Calculated properties

compound  case  functional  remark  transition level above valence band of amorphous InGaZnO4 (+2/+1) [eV]  transition level above valence band of amorphous InGaZnO4 (+2/0) [eV]
an O vacancy near the interface of amorphous Al2O3 on amorphous InGaZnO4  1.6 Å into the amorphous InGaZnO4 from interface 2  HSE06  one site in one model; one charge is only metastable; the glass itself may hold the carrier; includes a wider rearrangement of the stack; a lower structure may be missing; this method missed its lab check  3.30  2.76